Compound  Symmetry  System  Theory  Result
Fe₄O₃F₅  Amm2, orthorhombic  uniaxial [010] strain of -0.75%  PBE  maximum distance from F to its first-shell neighbors 2.167 Å; average transverse strain 0.162 %
Nb₂O₂F₃  C2/c, monoclinic  +2% (001) biaxial strain  PBEsol  maximum distance from F to its first-shell neighbors 2.114 Å; perpendicular strain ε_⊥ along the (001) normal -1.995 %
Ti₂Ba₂N₃F₃  Cm, monoclinic  +2.4% (010) biaxial strain  PBE  maximum distance from F to its first-shell neighbors 2.147 Å; perpendicular strain ε_⊥ along the (010) normal -0.851 %
ZnLiF₃  Cmcm, orthorhombic  -  PBE  maximum distance from F to its first-shell neighbors 2.122 Å
CuF₂  Pbca, orthorhombic  uniaxial [100] strain of -1%  r2SCAN+D3(BJ)  maximum distance from F to its first-shell neighbors 1.903 Å; average transverse strain 0.447 %
Bi₂InTlF₈  Cm, monoclinic  uniaxial [100] strain of +0.5%  PBE  maximum distance from F to its first-shell neighbors 2.474 Å; average transverse strain -0.144 %
VBiN₂F₂  Cmmm, orthorhombic  -  PBE  maximum distance from F to its first-shell neighbors 2.111 Å